First-principles data

compound; system; method; remark; result
interstitial N at the coincidence interface of tetragonal MoSi2(110) with N-terminated wurtzite AlN(000-1); one solute atom per 0.71 nm², matched at 4:9 surface cells, rotated by 0.1°, AlN strained by -2.8% and -3.1%; RPBE; "not checked against measurements; an idealized interface, with no sites tried inside the AlN"; ΔE_seg for the preferred segregation site, vs an interstitial site in bulk MoSi2 (<0 = bound) -3.45 eV
interstitial O at the coincidence interface of tetragonal MoSi2(110) with Ti-terminated TiN(111); most stable interstitial site, one solute atom per 0.71 nm², matched at 4:9 surface cells, rotated by 0.1°, TiN strained by 0.9% and 0.6%; DFT-r2SCAN; "not checked against measurements; an idealized interface, with no sites tried inside the TiN"; E_segr vs interstitial solute in bulk MoSi2 (<0 = bound) -3.95 eV
interstitial B at the (103)[010] symmetric tilt grain boundary in C11b MoSi2; one solute atom per 0.99 nm²; RPBE; not checked against measurements; ΔE_seg for the preferred segregation site, vs an interstitial site in bulk MoSi2 (<0 = bound) -0.96 eV
interstitial H at the coincidence interface of tetragonal MoSi2(110) with bcc Ta(110); most stable interstitial site, one solute atom per 1.06 nm², matched at 3:7 surface cells, rotated by 24.7°, Ta strained by 1.4% and -3.1%; DFT-r2SCAN; "not checked against measurements; an idealized interface, with no sites tried inside the Ta"; E_segr vs interstitial solute in bulk MoSi2 (<0 = bound) -1.68 eV
interstitial C at the MoSi2(110)/TaN(0001) coincidence interface (tetragonal MoSi2, N-terminated WC-type TaN); one solute atom per 0.71 nm², matched at 4:9 surface cells, rotated by 0.1°, TaN strained by 2.8% and 2.5%; DFT-r2SCAN; "not checked against measurements; an idealized interface, with no sites tried inside the TaN"; ΔE_seg for the preferred segregation site, vs an interstitial site in bulk MoSi2 (<0 = bound) -3.78 eV
interstitial N at the coincidence interface of tetragonal MoSi2(110) with two sheets of graphene; one solute atom per 0.71 nm², matched at 4:13 surface cells, rotated by 13.9°, graphene strained by 2.1% and 1.8%; RPBE+D4; "not checked against measurements; an idealized interface, with no sites tried inside the graphene"; ΔE_seg for the preferred segregation site, vs an interstitial site in bulk MoSi2 (<0 = bound) -4.15 eV
interstitial N at the coincidence interface of tetragonal MoSi2(110) with Ru(0001); one solute atom per 1.24 nm², matched at 7:19 surface cells, rotated by 4.2°, Ru strained by 1.6% and 1.3%; RPBE; "not checked against measurements; an idealized interface, with no sites tried inside the Ru"; ΔE_seg for the preferred segregation site, vs an interstitial site in bulk MoSi2 (<0 = bound) -2.20 eV
interstitial C at the coincidence interface of tetragonal MoSi2(110) with Ti(0001); most stable interstitial site, one solute atom per 0.71 nm², matched at 4:9 surface cells, rotated by 0.1°, Ti strained by 2.8% and 2.5%; DFT-r2SCAN; "not checked against measurements; an idealized interface, with no sites tried inside the Ti"; E_segr vs interstitial solute in bulk MoSi2 (<0 = bound) -5.36 eV
interstitial H at the metastable form of the coincidence interface of tetragonal MoSi2(110) with O-terminated α-quartz SiO2(0001); one solute atom per 1.59 nm², matched at 9:7 surface cells, rotated by 19°, SiO2 strained by 4.4% and 4%; DFT-r2SCAN; "not checked against measurements; an idealized interface, with no sites tried inside the SiO2; the partner has distorted; the clean interface may be only metastable; the host has moments that may be an artifact"; ΔE_seg for the preferred segregation site, vs an interstitial site in bulk MoSi2 (<0 = bound) -1.92 eV
interstitial O at the coincidence interface of tetragonal MoSi2(110) with β-Si3N4(0001); one solute atom per 0.53 nm², matched at 3:1 surface cells, rotated by 29.9°, Si3N4 strained by 3.1% and 2.8%; RPBE; "not checked against measurements; an idealized interface, with no sites tried inside the Si3N4"; ΔE_seg for the preferred segregation site, vs an interstitial site in bulk MoSi2 (<0 = bound) -3.63 eV